DFT results

## α-cristobalite SiO2(101) with 4.9 single silanols per nm², band of the torsion of OH bonded to Ta (the lower in wavenumber of 2 such; one mode per cell) at the reacting site before the step Ta-O-H* + HfCl4 → Ta-O-HfCl3* + HCl (earlier: TaCl5 binds at O-H and loses Cl as HCl, then H2O replaces the grafted group's Cl with OH, releasing HCl (four times)), 1.6 nm² cell
r²SCAN+rVV10 results
remark: not checked against measurements; less sure, as it couples to atoms that were held
infrared intensity (per cell, field normal to the surface): 94 km/mol